cubic NaCrO2 (sodium chromite) [Fd-3m, no. 227]
functional: DFT-r2SCAN
ρ_calc: 4.46 g/cm^3
ΔE vs. competing phases: 33 meV per atom
cohesive energy per atom: 4.81 eV per atom

tetragonal TaAg2KS4 [I-42m, no. 121]
functional: DFT-r2SCAN
ρ_calc: 4.67 g/cm^3
ΔE vs. competing phases: 30 meV per atom
cohesive energy per atom: 4.16 eV per atom

orthorhombic Co3FeSc2P2 [Amm2, no. 38]
functional: DFT-PBE
ρ_calc: 5.90 g/cm^3
ΔE vs. competing phases: 72 meV per atom
cohesive energy per atom: 5.21 eV per atom
DOS at the Fermi level: 0.56 per eV per atom

hexagonal MgTeO3 (magnesium tellurite) [P6_3mc, no. 186]
functional: r2SCAN+rVV10
ρ_calc: 4.61 g/cm^3
ΔE vs. competing phases: 37 meV per atom
cohesive energy per atom: 4.50 eV per atom

tetragonal Pt4NdK4 [I4/m, no. 87]
functional: DFT-r2SCAN
ρ_calc: 5.85 g/cm^3
ΔE vs. competing phases: 296 meV per atom
DOS at the Fermi level: 0.55 per eV per atom

tetragonal Pb4IrLu5 [P4/mcc, no. 124]
functional: DFT-r2SCAN
ρ_calc: 11.86 g/cm^3
ΔE vs. competing phases: 89 meV per atom
cohesive energy per atom: 4.54 eV per atom
DOS at the Fermi level: 0.85 per eV per atom

rhombohedral NaYS2 (sodium yttrium sulfide) [R-3m, no. 166]
functional: DFT-r2SCAN
ρ_calc: 3.23 g/cm^3
ΔE vs. competing phases: -163 meV per atom
cohesive energy per atom: 4.92 eV per atom

orthorhombic RhVAs [Pnma, no. 62]
functional: DFT-r2SCAN
ρ_calc: 8.62 g/cm^3
ΔE vs. competing phases: -49 meV per atom
cohesive energy per atom: 4.95 eV per atom

YNi2Ge2 [I4/mmm]
functional: DFT-r2SCAN
ρ_calc: 7.34 g/cm^3
ΔE vs. competing phases: -44 meV per atom
cohesive energy per atom: 4.95 eV per atom
DOS at the Fermi level: 0.61 per eV per atom

rhombohedral VNbC2 [R-3m, no. 166]
functional: DFT-r2SCAN
ρ_calc: 6.89 g/cm^3
ΔE vs. competing phases: 84 meV per atom
cohesive energy per atom: 7.12 eV per atom
DOS at the Fermi level: 0.40 per eV per atom

tetragonal Be2RbPS [I4mm, no. 107]
functional: DFT-r2SCAN
ρ_calc: 2.95 g/cm^3

tetragonal Ir6FeMn3 [P4/mmm, no. 123]
functional: DFT-r2SCAN
ρ_calc: 16.69 g/cm^3
ΔE vs. competing phases: 38 meV per atom
cohesive energy per atom: 6.00 eV per atom
DOS at the Fermi level: 0.67 per eV per atom

NiAs-type vanadium monosulfide, without spin polarization
functional: DFT-r2SCAN
ρ_calc: 5.21 g/cm^3
cohesive energy per atom: 4.82 eV per atom
DOS at the Fermi level: 0.73 per eV per atom
expt.: VS (hexagonal, P63/mmc): density = 4.89 g/cm³ (theoretical density)

rhombohedral Ni3CoMn3Mg [R-3m, no. 166]
functional: DFT-r2SCAN
ρ_calc: 7.11 g/cm^3
cohesive energy per atom: 3.98 eV per atom
DOS at the Fermi level: 0.18 per eV per atom

AgCoS2 [R3m]
functional: r2SCAN+rVV10
ρ_calc: 5.93 g/cm^3
ΔE vs. competing phases: 36 meV per atom
cohesive energy per atom: 3.95 eV per atom

orthorhombic BaMnO4B [Pnma, no. 62]
functional: r2SCAN+U+rVV10
ρ_calc: 5.04 g/cm^3
ΔE vs. competing phases: -13 meV per atom

tetragonal CuAc2TlSe4 [I-42d, no. 122]
functional: r2SCAN+rVV10
ρ_calc: 7.68 g/cm^3
cohesive energy per atom: 4.70 eV per atom

AlMo3O6 [R-3]
functional: r2SCAN+U
ρ_calc: 6.18 g/cm^3
ΔE vs. competing phases: 29 meV per atom

tetragonal OsNi2Ta2 [I4/mmm, no. 139]
functional: DFT-PBE
ρ_calc: 15.45 g/cm^3
ΔE vs. competing phases: 9 meV per atom
cohesive energy per atom: 7.17 eV per atom
DOS at the Fermi level: 0.60 per eV per atom

Sr2CrWO6 [I4/m]
functional: r2SCAN+U
ρ_calc: 6.61 g/cm^3

orthorhombic PtNiTi2 [Pmm2, no. 25]
functional: DFT-r2SCAN
ρ_calc: 9.99 g/cm^3
ΔE vs. competing phases: 72 meV per atom
cohesive energy per atom: 5.59 eV per atom
DOS at the Fermi level: 0.84 per eV per atom

monoclinic YKSiSe4 [P2_1, no. 4]
functional: r2SCAN+rVV10
ρ_calc: 4.09 g/cm^3
ΔE vs. competing phases: -35 meV per atom
cohesive energy per atom: 4.41 eV per atom

monoclinic Na2HPO4 (disodium hydrogen phosphate) [P2_1, no. 4]
functional: DFT-r2SCAN
ρ_calc: 2.61 g/cm^3
ΔE vs. competing phases: -5 meV per atom
cohesive energy per atom: 4.58 eV per atom
expt.: Na2HPO4 (nahpolite, P21/m): density = 2.58 g/cm³

orthorhombic KN5 (potassium pentazolate) [Cmcm, no. 63]
functional: DFT-r2SCAN
ρ_calc: 1.83 g/cm^3
cohesive energy per atom: 4.10 eV per atom
expt.: KN5 (phase not stated): density = 2.002 g/cm³ (single crystal, 150 K, X-ray diffraction)